Computed values

Compound & Space group & Functional & Result \\
\hline
C$_9$H$_8$N$_2$S$_5$ & P$\bar{1}$ & r²SCAN+rVV10 & nearest neighbours (C–H) 1.09 Å; nearest neighbours (C–N) 1.16 Å; nearest neighbours (C–C) 1.39 Å; nearest neighbours (C–S) 1.67 Å \\
Cu$_3$(P$_2$O$_7$)$_2$ & P$\bar{1}$ & DFT (r2SCAN) & nearest neighbours (P–O) 1.49 Å; nearest neighbours (Cu–O) 1.87 Å \\
Y2PdAu & Amm2 & DFT (r2SCAN) & nearest neighbours (Y–Pd) 2.92 Å; nearest neighbours (Pd–Au) 2.94 Å; nearest neighbours (Y–Au) 2.95 Å \\
Ba3S4Br2 & C2/c & r²SCAN+rVV10 & nearest neighbours (S–S) 2.10 Å; nearest neighbours (Ba–S) 3.10 Å; nearest neighbours (Ba–Br) 3.30 Å \\
CeRuS3 & Pnma & DFT (r2SCAN) & nearest neighbours (Ru–S) 2.39 Å; nearest neighbours (Ce–S) 2.70 Å \\
Y$_2$Rh$_2$In & C2/c & DFT (r2SCAN) & nearest neighbours (Rh–Rh) 2.57 Å; nearest neighbours (Rh–In) 2.72 Å; nearest neighbours (Y–Rh) 2.88 Å \\
MnZrO$_3$ & P6$_3$cm & r²SCAN+U & nearest neighbours (Mn–O) 2.06 Å; nearest neighbours (Zr–O) 2.07 Å \\
Ba(OCN)I & Pnma & DFT (r2SCAN) & nearest neighbours (C–N) 1.19 Å; nearest neighbours (C–O) 1.21 Å; nearest neighbours (Ba–N) 2.80 Å; nearest neighbours (C–I) 3.59 Å \\
Sr$_2$AgIn$_3$Sn$_4$ & P$\bar{4}$m2 & DFT (r2SCAN) & nearest neighbours (In–Sn) 2.79 Å; nearest neighbours (Ag–Sn) 2.91 Å; nearest neighbours (Sr–Ag) 3.69 Å \\
C$_7$H$_{15}$BF$_3$N$_3$O$_3$S & P$\bar{1}$ & r²SCAN+rVV10 & nearest neighbours (H–N) 1.02 Å; nearest neighbours (C–H) 1.08 Å; nearest neighbours (H–B) 1.21 Å; nearest neighbours (C–N) 1.33 Å; nearest neighbours (C–F) 1.34 Å; nearest neighbours (O–S) 1.45 Å \\
CrFe$_5$Al$_2$ & I4/mmm & DFT (r2SCAN) & nearest neighbours (Cr–Fe) 2.53 Å; nearest neighbours (Fe–Al) 2.53 Å; nearest neighbours (Fe–Fe) 2.53 Å \\
GdCuZn$_2$ & Cmcm & DFT (r2SCAN) & nearest neighbours (Cu–Zn) 2.54 Å; nearest neighbours (Gd–Cu) 2.79 Å \\
LaGaF & R$\bar{3}$m & DFT (r2SCAN) & nearest neighbours (La–F) 2.50 Å; nearest neighbours (Ga–Ga) 2.52 Å \\
EuNi$_5$In & R$\bar{3}$m & DFT (r2SCAN) & nearest neighbours (Ni–Ni) 2.41 Å; nearest neighbours (Ni–In) 2.64 Å; nearest neighbours (Eu–Ni) 2.82 Å \\
AlBO$_3$ & Pnma & DFT (r2SCAN) & nearest neighbours (B–O) 1.37 Å; nearest neighbours (Al–O) 1.89 Å \\
Ag$_2$GeTeS$_2$ & Imm2 & r²SCAN+rVV10 & nearest neighbours (Ge–S) 2.20 Å; nearest neighbours (Ag–S) 2.52 Å; nearest neighbours (Ge–Te) 2.66 Å \\